Simulation summary

[r2SCAN] Nb4CoSi (space group P4/mcc), neutral Co vacancy, Co-rich: unrelaxed defect formation energy = 2.65 eV, change in total magnetic moment = 0.0 μ_B
[r2SCAN] Dy2CuB8O16 (space group P21/c), neutral O vacancy, site 4e at 0.23 0.09 0.35, O-rich: unrelaxed defect formation energy = 7.07 eV
[r²SCAN+rVV10] SiAsSe3 (space group R-3), neutral Se vacancy, Se-rich growth conditions: unrelaxed defect formation energy = 2.44 eV, change in total magnetic moment = 0.0 μ_B
[r2SCAN] MnFe4B2P (space group I4/mcm), neutral Mn vacancy, Mn-rich growth conditions: unrelaxed defect formation energy = 1.70 eV, change in total magnetic moment = -3.6 μ_B
[r2SCAN] Ni2GeSi (space group P2_1/m), neutral Ge vacancy, Ge-rich growth conditions: unrelaxed defect formation energy = 1.68 eV, change in total magnetic moment = 0.0 μ_B
[r2SCAN] YAlGeO5 (space group Pbam), neutral Al vacancy, Al-rich growth conditions: unrelaxed defect formation energy = 14.00 eV, change in total magnetic moment = 1 μ_B
[r2SCAN] TiMoC2 (space group R3m), neutral Mo vacancy, Mo-rich growth conditions: unrelaxed defect formation energy = 8.29 eV, change in total magnetic moment = 0.0 μ_B
[r2SCAN] WMo3 (space group Fm-3m), neutral W vacancy, W-rich growth conditions: unrelaxed defect formation energy = 3.28 eV, change in total magnetic moment = 0.0 μ_B